Computed values

dissociative electron attachment to gas-phase Rh(CO)₂(NO) producing Rh(CO)(NO)⁻ and CO by PBE0-D3(BJ)//ωB97X-D3(BJ) (remark: not checked against measurements) -> reaction threshold energy from thermochemistry at 0 K 0.01 eV
electron-induced dipolar dissociation of gaseous RhBr₄ into Br⁻ and RhBr₃⁺ by B2GP-PLYP-D3(BJ)//ωB97X-D3(BJ) (remark: not checked against measurements; a ground state's spin is unsure) -> reaction threshold energy from thermochemistry at 0 K 7.73 eV
gas-phase ion-pair formation e⁻ + Cu(acac)(CNMe) → Cu(CNMe)⁺ + acac⁻ + e⁻, CNMe: methyl isocyanide, acac: acetylacetonato by ωB97M-V//ωB97X-D3(BJ) (remark: not checked against measurements) -> reaction threshold energy from thermochemistry at 0 K 7.04 eV
gas-phase ion-pair formation e⁻ + Ga(vinyl) → Ga⁺ + C2H3⁻ + e⁻ by B2GP-PLYP-D3(BJ)//ωB97X-D3(BJ) (remark: not checked against measurements) -> reaction threshold energy from thermochemistry at 0 K 8.42 eV
gas-phase ion-pair formation e⁻ + AsH2(NEt2) → AsH(NEt2)⁺ + H⁻ + e⁻ by PBE0-D3(BJ)//ωB97X-D3(BJ) (remark: not checked against measurements) -> reaction threshold energy from thermochemistry at 0 K 8.72 eV
gas-phase ion-pair formation e⁻ + SnF4(SMe2) → SnF3(SMe2)⁺ + F⁻ + e⁻ by PBE0-D3(BJ)//ωB97X-D3(BJ) (remark: not checked against measurements) -> reaction threshold energy from thermochemistry at 0 K 8.69 eV
dissociative electron ionisation of an isolated OsO₂Cl₂ molecule giving neutral OsOCl₂, O⁺ and 2 outgoing electrons by B2GP-PLYP-D3(BJ)//ωB97X-D3(BJ) (remark: not checked against measurements) -> reaction threshold energy from thermochemistry at 0 K 18.59 eV
gas-phase DEA channel MgH(CH=CH2) + e⁻ → MgH⁻ + C₂H₃ by B2GP-PLYP-D3(BJ)//ωB97X-D3(BJ) (remark: not checked against measurements) -> reaction threshold energy from thermochemistry at 0 K 2.35 eV
gas-phase dissociative electron attachment e⁻ + MoMeF2 → MoMeF⁻ + F by B2GP-PLYP-D3(BJ)//ωB97X-D3(BJ) (remark: not checked against measurements; a ground state's spin is unsure) -> reaction threshold energy from thermochemistry at 0 K 4.49 eV
gas-phase ion-pair formation e⁻ + AlH(iBu) → AlH⁻ + iBu⁺ (rearranged) + e⁻ by CCSD(T)//ωB97X-D3(BJ) (remark: not checked against measurements) -> reaction threshold energy from thermochemistry at 0 K 8.14 eV
gas-phase ion-pair formation e⁻ + Nb(NtBu)H → Nb(NtBu)⁺ + H⁻ + e⁻ by B2GP-PLYP-D3(BJ)//ωB97X-D3(BJ) (remark: not checked against measurements) -> reaction threshold energy from thermochemistry at 0 K 8.69 eV
the gas-phase dissociative ionization e⁻ + AsH2(OMe) → AsH2 + OCH3⁺ (rearranged) + 2 e⁻ by PBE0-D3(BJ)//ωB97X-D3(BJ) (remark: not checked against measurements) -> reaction threshold energy from thermochemistry at 0 K 10.02 eV